DFT results

HISS gives a boron–vacancy defect pair (B_{Ge}–Va_{Ge}) in germanium-I (net spin 1 μB at charge 0 and 0 μB at charge -1) (remark: the spin is unsure; the pair isn't bound at some charges) a mass-weighted displacement ΔQ between the charge states (0/-1) of 3.60 amu^½ Å and a largest displacement of an atom between the charge states (0/-1) of 0.31 Å.
DD-r2SCAN gives a substitutional mercury impurity at the indium site in bixbyite indium(III) oxide (on the In site with 6 O neighbours at a mean 2.19 Å, net spin 1 μB at charge 0 and 0 μB at charge -1) a mass-weighted displacement ΔQ between the charge states (0/-1) of 2.08 amu^½ Å and a largest displacement of an atom between the charge states (0/-1) of 0.18 Å.
r²SCAN predicts that a vacancy–vacancy defect pair (Va_{Hf}–Va_{O}) in baddeleyite-type hafnia (on the O site with 3 Hf neighbours at a mean 2.08 Å, net spin 1 μB at charge -1 and 0 μB at charge -2) (remark: one charge is never the lowest (negative U)) has a mass-weighted displacement ΔQ between the charge states (-1/-2) of 3.35 amu^½ Å and a largest displacement of an atom between the charge states (-1/-2) of 0.33 Å.
HSE gives Ge on Al's site in zinc-blende AlAs in F-43m (net spin 0 μB at charge +1 and 1 μB at charge 0) a mass-weighted displacement ΔQ between the charge states (+1/0) of 1.69 amu^½ Å and a largest displacement of an atom between the charge states (+1/0) of 0.08 Å.
HSE gives an O vacancy near the interface of SiO2 on the polar faces of 4H-SiC (model 3) (5.3 Å into the amorphous SiO2 from interface 1, the Si face, (0001), of 4H-SiC against SiO2, at a site bonded to 2 Si) (remark: one site in one model; not converged with the cell's size; this method missed its lab check; includes rebonding) a mass-weighted displacement ΔQ between the charge states (+2/0) of 18.4 amu^½ Å.
HSE gives V_Si near the Si3N4/Si(111) interface (1.7 Å into the Si from interface 1, at a site bonded to 4 Si) (remark: one site in one model; one charge is only metastable; the defect moves or rebonds away from this site; this method missed its lab check; includes rebonding) a mass-weighted displacement ΔQ between the charge states (0/-2) of 14.0 amu^½ Å.
HISS predicts that a calcium–vacancy defect pair (Ca_{Al}–Va_{Al}) in wurtzite aluminum nitride in #186 (net spin 1 μB at charge -1 and 2 μB at charge -2, in a metastable form at charge -2) (remark: the pair isn't bound at some charges) has a mass-weighted displacement ΔQ between the charge states (-1/-2) of 2.13 amu^½ Å and a largest displacement of an atom between the charge states (-1/-2) of 0.23 Å.
r²SCAN gives C on O's site in MgO in Fm-3m (net spin 1 μB at charge +5 and 0 μB at charge +4) (remark: it has rearranged away from the named sites; one charge is never the lowest (negative U); an unsure charge correction; one charge would lose its carrier to a band) a mass-weighted displacement ΔQ between the charge states (+5/+4) of 1.33 amu^½ Å and a largest displacement of an atom between the charge states (+5/+4) of 0.15 Å.
r²SCAN gives an aluminum–aluminum defect pair (Al_{Si}–Al_{Si}) in diamond cubic silicon (net spin 1 μB at charge -1 and 0 μB at charge -2) (remark: the pair isn't bound at some charges; one charge would lose its carrier to a band) a mass-weighted displacement ΔQ between the charge states (-1/-2) of 1.25 amu^½ Å and a largest displacement of an atom between the charge states (-1/-2) of 0.09 Å.
DD-r2SCAN predicts that a substitutional manganese impurity at the silicon site in disilicon dinitride oxide in #36 (net spin 3 μB at charge 0 and 4 μB at charge -1) has a mass-weighted displacement ΔQ between the charge states (0/-1) of 1.50 amu^½ Å and a largest displacement of an atom between the charge states (0/-1) of 0.14 Å.
HISS predicts that a scandium–vacancy defect pair (Sc_{Si}–Va_{C}) in 4H-silicon carbide in #186 (on the hexagonal site of C and the quasi-cubic site of Si, net spin 1 μB at charge 0 and 0 μB at charge -1) (remark: the spin is unsure) has a mass-weighted displacement ΔQ between the charge states (0/-1) of 1.18 amu^½ Å and a largest displacement of an atom between the charge states (0/-1) of 0.10 Å.
HSE predicts that interstitial H near the SiO2/Si0.75Ge0.25(110) interface, with the Si0.75Ge0.25 strained to Si (4.3 Å into the amorphous SiO2 from interface 1, bonded to 1 Si at charge +1, bonded to 1 Si at charge -1) (remark: one site in one model; its rebonding leaves an atom further out short of a bond; this method missed its lab check) has a mass-weighted displacement ΔQ between the charge states (+1/-1) of 5.8 amu^½ Å.
DD-r2SCAN gives carbon at an interstitial site in cubic gallium arsenide (net spin 1 μB at charge +1 and 2 μB at charge 0, in a metastable form at charge +1) (remark: the spin is unsure) a mass-weighted displacement ΔQ between the charge states (+1/0) of 1.54 amu^½ Å and a largest displacement of an atom between the charge states (+1/0) of 0.06 Å.
DD-r2SCAN predicts that a substitutional zinc impurity at the yttrium site in bixbyite yttria (on the Y site with 6 O neighbours at a mean 2.28 Å, net spin 3 μB at charge +2 and 2 μB at charge +1, in a metastable form at charge +1) (remark: the same atoms are lower as another defect; the spin is unsure) has a mass-weighted displacement ΔQ between the charge states (+2/+1) of 4.19 amu^½ Å and a largest displacement of an atom between the charge states (+2/+1) of 0.36 Å.
HSE predicts that Zn on the Si site near the a-SiO2/a-InGaZnO4 heterointerface (interface model 2) (1.6 Å into the amorphous SiO2 from interface 2, at a site bonded to 4 O) (remark: one site in one model; includes a wider rearrangement of the stack; involves a charge at which the stack's own anions bond to each other; not converged with the cell's size; this method missed its lab check; includes rebonding) has a mass-weighted displacement ΔQ between the charge states (+1/-2) of 30.4 amu^½ Å.
HSE gives C on O's site next to a vacancy of O in alpha-quartz SiO2 in P3221 (net spin 2 μB at charge 0 and 1 μB at charge -1) (remark: the spin is unsure) a mass-weighted displacement ΔQ between the charge states (0/-1) of 1.52 amu^½ Å and a largest displacement of an atom between the charge states (0/-1) of 0.11 Å.